{"formula": "first transition state in the aqueous cleavage of the Al-O bond of [Al(OH)3-OSi(OH)3]⁻ (a cluster model of a silicate of Al) by H2O2 (keeping its O-O bond)", "case": "3 further explicit waters, etchant at 1 mol/L, a path on which the metal first binds the new group; at this point: Al-O forms and H transfer", "xc": "B3LYP-D4/C-PCM", "r(Al–O_leaving) [Å]": 1.779, "magnitude of the imaginary frequency ν‡ [cm-1]": 628, "Al···O distance for the bond being formed [Å]": 2.100, "angle θ between the incipient bond and the bond to the leaving group (LG) [°]": 85}
{"formula": "gas-phase ligand-exchange TS for Ta(CH3O)5 + AlCl3 → Ta(CH3O)4Cl + Al(CH3O)Cl2", "case": "step 1 of the 2-step singlet mechanism", "xc": "ωB97X-D3(BJ)", "Al-O bond distance (bond that forms during the reaction) [Å]": 1.83, "Al–O Mayer BO (bond made in the reaction)": 0.67}
{"formula": "reactant complex of the gas-phase ligand exchange Ni(dmap)2 + AlH3 → NiH(dmap) + AlH2(dmap)", "case": "singlet; dmap: 1-dimethylamino-2-propoxide", "xc": "ωB97X-D3(BJ)", "remark": "spin-contaminated", "Al-O bond distance (bond that forms during the reaction) [Å]": 1.85, "Al–O Mayer BO (bond made in the reaction)": 0.62}
{"formula": "transition state of the gas-phase ligand exchange Al(CH3CH(CH3)O)(CH3)2 + SiCl(CH3)3 → Al(CH3)2Cl + Si(CH3)3(OCH(CH3)2)", "case": "on the singlet potential energy surface", "xc": "ωB97X-D3(BJ)", "Al-O distance (breaking bond) [Å]": 1.80, "Mayer bond order of the breaking Al–O bond": 0.71, "Si-Cl distance (breaking bond) [Å]": 2.28, "Mayer bond order of the breaking Si–Cl bond": 0.70, "incipient Al–Cl bond distance [Å]": 2.30, "MBO of the forming Al–Cl bond": 0.56}